Computed values

crystal; space group; case; method; remark; formation energy [eV/atom]
VFeCoAu; Pmmm, orthorhombic; -; PET-OMat-S (machine-learned potential); -; -0.01
La2Ru2SnSi; P4mm, tetragonal; -; DFT (PBEsol); -; -0.64
TiMnSb; P4/nmm, tetragonal; -; DFT-LDA; doubtful: it includes the strain energy of another functional's geometry; -0.36
K2CdGeO4; I-4, tetragonal; -; DFT (r2SCAN); -; -1.78
BaV4O6; P4/mmm, tetragonal; -; DFT-LDA; doubtful: it includes the strain energy of another functional's geometry; -2.74
AgAlSTe; P1, triclinic; P1 ordered phase, 58% dissimilar pairs; DFT-LDA; doubtful: it includes the strain energy of another functional's geometry; -0.51
YAgS2; C2/m, monoclinic; -; DFT (PBEsol); -; -1.37
Hg5ZnSTe5; P3m1, trigonal; -; r2SCAN-L; doubtful: it includes the strain energy of another functional's geometry; -0.16